O dangling bond (backed by one Si) with added F near the interface of SiO2 on Si(001) (model 3), 5.4 angstroms inside the SiO2 (amorphous) from interface 1
functional: r²SCAN
remark: one site in one model; the site was built around H, so may be tight; a lower structure may be missing; the passivant doesn't stay bonded at the defect; the defect moves or rebonds away from this site; not checked against measurements
energy released on binding a free F atom, with the defect in charge state -1 both before and after: 2.61 eV
energy gained on binding a free fluorine atom when the Fermi level lies at the valence band maximum of silicon: 2.61 eV
energy gained on binding a free fluorine atom when the Fermi level lies at silicon mid-gap: 2.61 eV
binding energy relative to an isolated F atom with the Fermi level at the Si conduction band minimum (positive = bound): 2.61 eV